First-principles data

PET-OMat-S+D3(BJ) (machine-learned potential) run on ordered InAs0.75P0.25 (No. 215) finished: energy of formation = -0.17 eV per atom
GGA-PBEsol run on Ag2Pd7Sn3 (No. 156) finished: energy of formation = -0.39 eV per atom